crystal; case; theory; remark; result
N_O defect near the interface between amorphous HfO2 and the amorphous InGaZn4O7 beneath it; layer: amorphous HfO2, distance from interface 2: 0.7 Å, bonded atoms: 3 Hf; TASK; "one site in one model; a metastable level in HSE06; the same calculation in HSE06 missed its lab check"; thermodynamic transition level ε(0/-1) relative to the valence band maximum of amorphous InGaZn4O7 1.05 eV
N_i near the a-Al2O3/a-InGaZn4O7 interface; on the amorphous InGaZn4O7 side of interface 1 at 1.7 Å, 1 Al + 2 O neighbours in the +3 state and 1 O + 3 Zn in the -1 state; HSE06; "one site in one model; a metastable level; the glass itself may hold the carrier; its depth differs with its charge; this method missed its lab check"; "thermodynamic transition level ε(+1/0) relative to the valence band maximum of amorphous InGaZn4O7 2.28 eV; Ec − E(+1/0), amorphous InGaZn4O7 0.20 eV; thermodynamic transition level ε(+1/0) relative to the valence band maximum of amorphous Al2O3 2.08 eV; Ec − E(+1/0), amorphous Al2O3 3.36 eV"